According to r2SCAN on r2SCAN+rVV10 geometries, a C atom (in C6H15NSi; bonded to 3 H and C; one of 4 alike) of reacted SiH3(NiPr2) (split into C6H15NSi (on Co) and 2 × H (on Co)) on bare Co(0001) (coverage 1.19 per nm²) (remark: other products may be lower) has a Q_Bader of C (ground state) of -0.01 e. According to GGA-PBEsol, scandium-doped wurtzite GaN (16.7% of cation sites) ((0001) film, εxx = εyy = +1%, single SQS cell (Ga40Sc8N48), single ferroelectric domain) (remark: the same calculation in r2SCAN+rVV10 missed its lab check) has an out-of-plane d33,f of a substrate-clamped film of 5.10 pm/V. At the ωB97M-V/SMD//B3LYP-D4 level, OH⁻-induced cleavage in water of the Si–Ge bond in a Si(OSiH3)(GeH3)2-GeH3 cluster representing SiGe below its native oxide layer (with 3 extra explicit water molecules and 1 M etchant, via an associative route) (remark: this method missed its lab check; rough, as its top isn't a saddle; ωB97M-V's barriers for Ge and SiGe are far above those from measured etch rates) shows a maximum Gibbs energy rise from the reactants or any minimum to a later transition state at 25 °C of 34.5 kJ/mol and a log10 k (Eyring, per bond, k in s⁻¹, 25 °C, 1 M etchant) of 6.8. According to HSE06 (relaxed in HSE06), interstitial H in amorphous InGaZnO4 (cooled at 3 K/ps) (remark: a learned potential made the glass; probably too shallow; leaves out levels buried in the valence band) has a standard deviation across sites of the occupied Kohn–Sham hydrogen level, in the -1 charge state of 0.17 eV. At the LAK with a full core hole on r2SCAN geometries level, an O atom (neighbours Ga at 1.84 Å (which has 4 O), Zn at 1.92 Å (5 O), Zn at 1.95 Å (4 O)) in amorphous In-Ga-Zn oxide (In:Ga:Zn = 1:1:4) (defect-free, quenched sample 3, 1 eV broadening, energy scale calibrated to ZnO's measured peak) (remark: not checked against measurements; a learned potential made the glass) shows an O K-edge absorption cross section at the 1st of 3 peaks of 0.90 Mb, an O K-edge XANES peak height (absolute cross section, 2nd of 3 peaks) of 0.81 Mb and a σ_peak (O K-edge XAS, peak 3 of 3) of 0.43 Mb. According to ωB97X-D3(BJ), gaseous Ta(OMe)2⁻ (triplet, anion of: dimethoxotantalum) (remark: a ground state's spin is unsure) has a central atom–ligand distance d(Ta–O) of 1.919 Å and an angle between two Ta–O bonds of 180 degrees. According to ωB97M-V//PBE0-D3(BJ), gaseous PdCp(allyl) has a ground-state spin multiplicity (2S+1) of 1. At the GGA-PBEsol level, CrB-type vanadium monoboride (r2SCAN-relaxed structure, c < a < b) shows a (ρ₀λ)_a, constant mean free path of 17.3 ×10⁻¹⁶ Ω m², a resistivity–mean free path product for transport along b, constant-λ approximation of 11.4 ×10⁻¹⁶ Ω m², a (ρ₀λ)_c, constant mean free path of 11.4 ×10⁻¹⁶ Ω m² and a ρ·λ (constant-MFP model, with ρ taken as 3/Tr σ) of 12.9 ×10⁻¹⁶ Ω m². According to ωB97M-V//ωB97X-D3(BJ), the gas-phase dissociative ionization e⁻ + MgCpBr → MgCp⁺ + Br + 2 e⁻ (remark: not checked against measurements) has a 0 K thermochemical limit for the reaction of 10.74 eV. At the r²SCAN level, Pd solute at the Σ5(310)[001] STGB in fcc Cu (one Cu atom replaced by solute per 0.81 nm² of GB, 1.1 Å from the boundary plane) (remark: this method missed its lab check) shows a segregation energy ΔE_seg from a bulk Cu substitutional site (negative if bound) of 0.07 eV. According to rev-vdW-DF2//r2SCAN+rVV10, the reaction Sn* + F* + CH3OH(g) → Sn(OCH3)* + HF(g) at a top Sn atom (originally bonded to 5 O and 1 F) on fluorinated rutile SnO2(110) surface with F coverage of 9.3 nm⁻² (periodic surface cell, 1.29 nm² in area) (remark: not checked against measurements; a state may be metastable; its electronic state is in doubt; sensitive to the slab's thickness) has an energy of reaction for ligand uptake of 0.15 eV. At the PBEsol ΔSCF on r2SCAN geometries level, a pair made of hydrogen at an interstitial site and carbon on the aluminum site in α-aluminum oxide (charge 0, atom: C with 1 H at 1.04 Å and 3 O at 1.45 Å, part of the defect) (remark: such values missed their lab check; less sure, as charge may have moved towards the hole) shows a C 1s core-level shift with respect to C_Al in the +1 charge state of -2.50 eV.